DFT results

GaLa$_2$Pd$_4$Sb$_3$ (P$\bar{4}$m2) was studied in DFT-r2SCAN, where its interband ε2 (0.5 eV) equals 46, its interband ε2 (0.75 eV) equals 29, its interband ε2 (1 eV) equals 21, its interband ε2 (1.25 eV) equals 14, its interband ε2 (1.5 eV) equals 14 and its interband ε2 (2 eV) equals 13.